Task: estimate the ωB97M-V/SMD//B3LYP-D4 result for the first transition state in the aqueous oxidation of the Si-H bond of Si(SiH3)2(OH)-H (a cluster model of silicon) by H2O2 with HCl (3 further explicit waters, etchant at 1 mol/L, its parts already together, multistep oxidation; at this point: Si-O forms and H transfer).
Answer: Wiberg bond index of the Si–H bond to the leaving group 0.94, charge of the central Si in Knizia's intrinsic atomic orbital scheme 0.61 e, IAO atomic charge on the departing H atom -0.12 e and Wiberg bond order (WBO) of the forming silicon–oxygen bond 0.16

Q: What does ωB97M-V/SMD//B3LYP-D4 give for the intermediate in the aqueous cleavage of the Si-H bond of SiH(OH)2-H by water (3 further explicit waters, in pure water, associative path; at this point: adduct)?
A: The Wiberg bond index of the Si–H bond to the leaving group is 0.74, the charge of the central Si in Knizia's intrinsic atomic orbital scheme is 1.38 e and the IAO atomic charge on the departing H atom is -0.31 e.